Computed values

* zinc chromite (space group Fd-3m): r2SCAN maximum local magnetic moment 2.40 Bohr magnetons, saturation magnetization 0.00 T, min(E_non-FM) − E_FM -38 meV per magnetic atom
* AgMg15O16 (space group I4/mmm): r2SCAN (remark: the magnetic order is undecided) maximum local magnetic moment 0.46 Bohr magnetons, saturation magnetization 0.04 T, min(E_non-FM) − E_FM -1 meV per magnetic atom
* Ce2 O9 Sr6 (space group C2/m): r2SCAN (remark: the magnetic order is undecided) maximum local magnetic moment 0.91 Bohr magnetons, saturation magnetization 0.08 T, min(E_non-FM) − E_FM 0.0 meV per magnetic atom
* Nb2 S4 V1 (space group Pnnm): r2SCAN maximum local magnetic moment 2.11 Bohr magnetons, saturation magnetization 0.00 T, modulus of the electron spin polarization P(E_F) 0.00 %, min(E_non-FM) − E_FM -134 meV per magnetic atom
* Cs1 Sc9 Te12 (space group Cm): r²SCAN+rVV10 (remark: the magnetic order is undecided) maximum local magnetic moment 0.17 Bohr magnetons, saturation magnetization 0.02 T, modulus of the electron spin polarization P(E_F) 5 %
* Lu1 Mn1 O6 Sm2 (space group P2_1/c): r²SCAN+U (remark: 4f moments left out) maximum local magnetic moment 3.36 Bohr magnetons, saturation magnetization 0.00 T, min(E_non-FM) − E_FM -1 meV per magnetic atom
* AgMo3O10 (space group Pnna): r²SCAN+U (remark: the magnetic order is undecided) maximum local magnetic moment 0.49 Bohr magnetons, saturation magnetization 0.04 T, min(E_non-FM) − E_FM 1 meV per magnetic atom
* Mo2 O8 Rb3 (space group C2/m): r²SCAN+U (remark: the magnetic order is undecided) maximum local magnetic moment 0.42 Bohr magnetons, saturation magnetization 0.05 T, min(E_non-FM) − E_FM 0.0 meV per magnetic atom
* Ni5 Pd7 (space group C2/m): r2SCAN maximum local magnetic moment 1.09 Bohr magnetons, saturation magnetization 0.49 T, modulus of the electron spin polarization P(E_F) 67 %, min(E_non-FM) − E_FM 22 meV per magnetic atom
* Co3 Ni2 Pt4 (space group C2/m): r2SCAN maximum local magnetic moment 2.16 Bohr magnetons, saturation magnetization 0.90 T, modulus of the electron spin polarization P(E_F) 67 %, min(E_non-FM) − E_FM 10.7 meV per magnetic atom
* As1 Pt15 Ru1 S15 (space group P1): r2SCAN (remark: the magnetic order is undecided) maximum local magnetic moment 0.66 Bohr magnetons, saturation magnetization 0.02 T, min(E_non-FM) − E_FM -1 meV per magnetic atom
* Mg3 O5 V2 (space group C2/m): r²SCANh maximum local magnetic moment 2.17 Bohr magnetons, saturation magnetization 0.00 T, min(E_non-FM) − E_FM -224 meV per magnetic atom